First-principles data

Within optB88-vdW, the (11-20) facet of ZnSiN2 (zinc silicon nitride) (R3m) (thickness t = 7.6 Å) is found to have an ionization potential of 5.60 eV.
Within HSE06@PBE, a two-dimensional structure of Ga3 In3 Se2 Te4 (Cm) (2-layer slab) (remark: doubtful) is found to have an ionization potential of 5.41 eV.
Within PBEsol, the (110) surface of CoNiB2 (Amm2) (4.1 Å film) is found to have an ionization potential of 5.41 eV.
In the lab, MoTe2 (P63/mmc) shows an ionisation energy of 4.9 eV ((0001) face, photoemission). A sheet of 2H-MoTe2 (P63/mmc) (1 layer) was studied in optB88-vdW, where its ionization potential equals 5.10 eV.
ordered In0.5Al0.5Sb(11-20) surface (R3m) (thickness t = 4.5 Å) was studied in revTPSS, where its ionization potential equals 5.04 eV.
A neutral Te vacancy (V_Te) (site 2 of 5) in a sheet of Bi1 Sb3 Se1 Te5 (supercell size: 20 atoms) was studied in r2SCAN (remark: doubtful), where its ionization potential equals 4.76 eV.
In the lab, GaN (P63mc) shows an ionisation energy of 7.5 eV (p-type; sum of electron affinity and band gap). Within PBE0@PBE, the (110) surface of zinc-blende GaN (F-43m) (11.1 Å film) is found to have an ionization potential of 6.95 eV.
Al1 As1 B1 Bi1(11-20) surface (R3m) (thickness t = 3.9 Å) was studied in PBEsol, where its ionization potential equals 5.00 eV.
Within PBE, Ca2 Sb1(100) surface (I4/mmm) (thickness t = 4.7 Å) is found to have an ionization potential of 1.65 eV.
N2 Sc1 Y1(110) surface (P4/mmm) (thickness t = 9.4 Å) was studied in HSE06, where its ionization potential equals 3.67 eV.
A two-dimensional structure of Mo3 Se4 Te2 was studied in WC, where its ionization potential equals 5.14 eV.
Within PBE0@PBE, a two-dimensional structure of Hf2 S6 Zr1 (C2/m) (layer number N = 1) is found to have an ionization potential of 7.23 eV.
Within PBE, the (100) surface of Ga2AlAs2Sb (I-4m2) (8.4 Å film) is found to have an ionization potential of 4.79 eV.
The (101) surface of SrFe2As2 (I4/mmm) (3.8 Å film) was studied in PBE (remark: doubtful), where its ionization potential equals 4.44 eV.
Within PBE0@PBE, the (100) facet of anhydrite (anhydrous calcium sulfate) (Cmcm) (thickness t = 3.5 Å) is found to have an ionization potential of 8.85 eV.
A sheet of MoTe4Br (P-1) (2 layers) was studied in r²SCAN+rVV10, where its ionization potential equals 5.16 eV.